Simulation summary

interstitial H atom beneath the Ru(10-11) surface, the most weakly bound atom of an adsorbed layer of 10.6 H atoms/nm² (7 per cell), with the others left on the surface, most stable site 2.15 to 4.3 Å deep
functional: rev-vdW-DF2
remark: this method missed its lab check on pure metals
energy referenced to hydrogen adsorbed on the surface: 0.93 eV

interstitial hydrogen just below the scandium-terminated (010) surface of ScSi, axes c < a < b, the most weakly bound atom of an adsorbed layer of 10.3 H atoms/nm² (6 per cell), with the others left on the surface, most stable site 2.15 to 4.3 Å deep
functional: rev-vdW-DF2
remark: this method missed its lab check on pure metals
energy referenced to hydrogen adsorbed on the surface: -0.10 eV